Simulation summary

Calculations on defect chalcopyrite ZnGa2S4 (I-4) with PET-OMAD-S (machine-learned potential) yield a shear modulus (Hill average) of 30.67 GPa, a Young's modulus (Hill average) of 75.43 GPa, an elastic constant C11 of 68.78 GPa, an elastic constant C12 of 31.39 GPa, an elastic constant C13 of 35.34 GPa and an elastic constant C33 of 78.25 GPa.